First-principles data

According to SOGGA, the neutral Nb vacancy in tetragonal RuMoNb<sub>2</sub> (P4/mmm) (32-atom cell) has a density of states within about 0.4 eV of the Fermi level of 0.624 states/eV per atom.